Simulation summary

Calculations on Sr2FeOsO6 in I4/m with r²SCAN yield a formation enthalpy of -2.24 eV atom⁻¹. With r2SCAN+rVV10, we obtain for ThSeS in P-62m a formation enthalpy of -2.23 eV atom⁻¹. With PBE, we obtain for ScTaFe4 in F-43m a formation enthalpy of -0.23 eV atom⁻¹. Calculations on Cs2AgCdCl6 in I4/mmm with r²SCAN yield a formation enthalpy of -1.54 eV atom⁻¹. Calculations on LaHo3S6 in P2_1/m with r²SCAN yield a formation enthalpy of -2.46 eV atom⁻¹. Calculations on CaBi2O6 in P-31m with PBE yield a formation enthalpy of -1.33 eV atom⁻¹. Calculations on RuSi4P4 in P2_1 with r²SCAN yield a formation enthalpy of -0.32 eV atom⁻¹. With r²SCAN, we obtain for LuCu5S4 in Pmc2_1 a formation enthalpy of -0.70 eV atom⁻¹. Calculations on CoAsS in P2_13 with r²SCAN yield a formation enthalpy of -0.47 eV atom⁻¹. Calculations on B20 MnGe with PBE yield a formation enthalpy of -0.09 eV atom⁻¹. With r²SCAN, we obtain for Y2Mn2O5N in Pmn2_1 a formation enthalpy of -2.66 eV atom⁻¹. With r²SCAN, we obtain for FeCo2Ni in I-4 a formation enthalpy of 0.00 eV atom⁻¹. Calculations on Ca3Mn2Ni7 in R3m with r²SCAN yield a formation enthalpy of -0.12 eV atom⁻¹. Calculations on Na2MnCl4 in Pbam with PBE yield a formation enthalpy of -1.53 eV atom⁻¹. With r²SCAN, we obtain for TlBO2 in P2_1 a formation enthalpy of -1.93 eV atom⁻¹. Calculations on BiCmBr6 in P2_1/m with r2SCAN+rVV10 yield a formation enthalpy of -1.43 eV atom⁻¹. Calculations on Ba4Cu3MoO12 in C2/m with r²SCAN yield a formation enthalpy of -1.99 eV atom⁻¹. With r2SCAN+U, we obtain for Cs4NiO5 in P-1 a formation enthalpy of -1.19 eV atom⁻¹. With PBEsol, we obtain for Nb2O3 in R-3c a formation enthalpy of -2.26 eV atom⁻¹. Calculations on Mg(SO3F)2·2H2O in P-1 with r2SCAN+rVV10 yield a formation enthalpy of -1.68 eV atom⁻¹. Calculations on Lu3SeSF5 in R3m with r2SCAN+rVV10 yield a formation enthalpy of -3.65 eV atom⁻¹. Calculations on Th2SnN2Br in P4/nmm with r²SCAN yield a formation enthalpy of -1.78 eV atom⁻¹. Calculations on NaMn2O4 in P-1 with r2SCAN+U yield a formation enthalpy of -1.98 eV atom⁻¹. With r2SCAN+rVV10, we obtain for Fr4SnTe2Se in Cm a formation enthalpy of -1.03 eV atom⁻¹. With PBE, we obtain for Rb2NiCl6 in Fm-3m a formation enthalpy of -1.20 eV atom⁻¹. With PBE, we obtain for CuPtO2 in Pmmm a formation enthalpy of -0.46 eV atom⁻¹. With PBE+U, we obtain for CrNbF6 in I4/mmm a formation enthalpy of -3.16 eV atom⁻¹. With HSEsol, we obtain for Y4Ge2BrCl3 in P3m1 a formation enthalpy of -1.81 eV atom⁻¹. With r²SCAN, we obtain for Sr2MnOsO6 in P4/m a formation enthalpy of -2.31 eV atom⁻¹. Calculations on Na3FeO4 in Pmn2_1 with r²SCAN yield a formation enthalpy of -1.58 eV atom⁻¹. With vdW-DF-cx, we obtain for Pa2NTe2 in P-3m1 a formation enthalpy of -1.03 eV atom⁻¹. With PBE, we obtain for CsInSn2S6 in P-31m a formation enthalpy of -0.66 eV atom⁻¹.